DFT results

When CoLi2O2S2Sr2 in No. 139 is calculated with HSE, the largest local spin magnetic moment μ_spin is 2.430 μB.

When ReIr5 in Cmmm (+3% biaxial strain in the (001) plane) is calculated with HSEsol, the calculated electronic band gap is 0.00 eV.

We ran GGA-PBEsol on AlHfIr2Sr in No. 119 and found that its c33 is 203.4 GPa, its c44 is 37.36 GPa, its free-carrier plasma energy averaged over all directions is 3.630 eV, its free-carrier plasma energy in the ab plane is 3.546 eV, its c-axis Drude plasma frequency is 3.791 eV and its direction-averaged resistivity scaling figure of merit (ρ_0λ) is 17.80 10⁻¹⁶ Ω m².

When AgBa2Fe in No. 160 (lattice parameters set to Ba2FeLi values) is calculated with GGA-PBEsol, the electronic DOS in a window of about ±0.4 eV centered on the Fermi energy is 1.359 states/eV per atom and the largest local spin magnetic moment μ_spin is 2.724 μB.

When Hf3N4 in No. 12 is calculated with LDA (remark: doubtful: it includes the strain energy of another functional's geometry), the E_form is -1.97 eV per atom.

When BrF3I4 in No. 44 is calculated with rVV10, the electron effective mass is 0.43 m_e.

When P2PdRb2 in No. 63 is calculated with HSE (remark: doubtful: the k-points may have missed a band edge, or a crossing of bands), the calculated electronic band gap is 1.90 eV.

We ran GGA-PBEsol on IrLiSnZr in No. 216 and found that its E_form is -0.80 eV per atom.